First-principles data

crystal & symmetry & method & result \\
\hline
C20H32Cl9In3P4 & P1, no. 1 & r2SCAN+rVV10 & average Bader volume per In atom 15.6 Å³; average Bader volume per C atom 12.4 Å³; average Bader volume per P atom 12.0 Å³; average Bader volume per H atom 6.6 Å³; average Bader volume per Cl atom 34.3 Å³ \\
carbon dioxide-I & - & r2SCAN+rVV10 & average Bader volume per C atom 4.1 Å³; average Bader volume per O atom 18.0 Å³ \\
Rb8Pt3O8 & C2/m, no. 12 & r2SCAN+rVV10 & average Bader volume per Rb atom 26.8 Å³; average Bader volume per Pt atom 29.0 Å³; average Bader volume per O atom 17.4 Å³ \\
Li2BiPaO6 & R-3, no. 148 & r²SCAN & average Bader volume per Li atom 3.2 Å³; average Bader volume per Bi atom 12.4 Å³; average Bader volume per Pa atom 15.8 Å³; average Bader volume per O atom 15.1 Å³ \\
LiFe(SeO3)2 & I-42d, no. 122 & r2SCAN+U & average Bader volume per Li atom 3.2 Å³; average Bader volume per Fe atom 7.6 Å³; average Bader volume per Se atom 17.2 Å³; average Bader volume per O atom 15.4 Å³ \\
cesium strontium bromide & Pnma, no. 62 & r2SCAN+rVV10 & average Bader volume per Cs atom 40.6 Å³; average Bader volume per Sr atom 19.1 Å³; average Bader volume per Br atom 45.4 Å³ \\
Rh7Pt4Ga & P-1 & r²SCAN & average Bader volume per Rh atom 13.9 Å³; average Bader volume per Pt atom 15.7 Å³; average Bader volume per Ga atom 10.5 Å³ \\
Y2RhIr4B4 & Fmmm & r²SCAN & average Bader volume per Y atom 14.3 Å³; average Bader volume per Rh atom 17.1 Å³; average Bader volume per Ir atom 18.2 Å³; average Bader volume per B atom 8.0 Å³ \\
Sr4Cu3Mn2O4S4 & Ibam & r²SCAN & average Bader volume per Sr atom 16.3 Å³; average Bader volume per Cu atom 13.0 Å³; average Bader volume per Mn atom 9.7 Å³; average Bader volume per O atom 12.9 Å³; average Bader volume per S atom 24.8 Å³ \\
HfIr4Zn2Sn & P4/mmm, no. 123 & r²SCAN & average Bader volume per Hf atom 11.4 Å³; average Bader volume per Ir atom 19.2 Å³; average Bader volume per Zn atom 10.5 Å³; average Bader volume per Sn atom 13.5 Å³ \\
CrAu14Zn & Amm2 & r²SCAN & average Bader volume per Cr atom 11.6 Å³; average Bader volume per Au atom 18.0 Å³; average Bader volume per Zn atom 12.2 Å³ \\
LaIn2Ge2 & P-3m1, no. 164 & r²SCAN & average Bader volume per La atom 24.4 Å³; average Bader volume per In atom 24.8 Å³; average Bader volume per Ge atom 28.4 Å³ \\
SrAgAuZn & R3m, no. 160 & r²SCAN & average Bader volume per Sr atom 20.7 Å³; average Bader volume per Ag atom 26.2 Å³; average Bader volume per Au atom 29.9 Å³; average Bader volume per Zn atom 18.2 Å³ \\
W2FeRh9 & P4/mmm, no. 123 & r²SCAN & average Bader volume per W atom 12.9 Å³; average Bader volume per Fe atom 10.4 Å³; average Bader volume per Rh atom 14.5 Å³ \\
sulvanite (Cu3VS4) & - & r²SCAN & average Bader volume per Cu atom 13.5 Å³; average Bader volume per V atom 9.0 Å³; average Bader volume per S atom 26.5 Å³ \\
Ca3Cu4Ga4 & I-43m, no. 217 & r²SCAN & average Bader volume per Ca atom 14.8 Å³; average Bader volume per Cu atom 16.8 Å³; average Bader volume per Ga atom 24.3 Å³ \\
Ba3LaPu2O9 & P3m1, no. 156 & r2SCAN+U & average Bader volume per Ba atom 25.9 Å³; average Bader volume per La atom 17.6 Å³; average Bader volume per Pu atom 15.1 Å³; average Bader volume per O atom 15.7 Å³ \\
Mg3Cu7Si4 & C2/m, no. 12 & r²SCAN & average Bader volume per Mg atom 5.9 Å³; average Bader volume per Cu atom 15.0 Å³; average Bader volume per Si atom 18.9 Å³ \\
Ti4Cr2C3P3 & C2/c & r²SCAN & average Bader volume per Ti atom 8.5 Å³; average Bader volume per Cr atom 8.9 Å³; average Bader volume per C atom 12.3 Å³; average Bader volume per P atom 18.3 Å³ \\
BaAg2SiTe2S2 & C2, no. 5 & r2SCAN+rVV10 & average Bader volume per Ag atom 22.3 Å³; average Bader volume per Ba atom 27.9 Å³; average Bader volume per Si atom 9.8 Å³; average Bader volume per Te atom 37.9 Å³; average Bader volume per S atom 28.5 Å³ \\
YCoZn2 & Cmcm, no. 63 & r²SCAN & average Bader volume per Y atom 15.9 Å³; average Bader volume per Co atom 16.4 Å³; average Bader volume per Zn atom 18.1 Å³ \\
CsTl2AsO4 & Imm2 & r²SCAN & average Bader volume per Cs atom 35.0 Å³; average Bader volume per Tl atom 30.7 Å³; average Bader volume per As atom 8.2 Å³; average Bader volume per O atom 16.9 Å³ \\
LaY2RhAl3Si2 & Amm2 & r²SCAN & average Bader volume per La atom 21.5 Å³; average Bader volume per Y atom 15.8 Å³; average Bader volume per Rh atom 31.4 Å³; average Bader volume per Al atom 12.9 Å³; average Bader volume per Si atom 29.7 Å³ \\
Mg2MnPd3 & C2/m, no. 12 & r²SCAN & average Bader volume per Mg atom 5.4 Å³; average Bader volume per Mn atom 12.4 Å³; average Bader volume per Pd atom 23.1 Å³ \\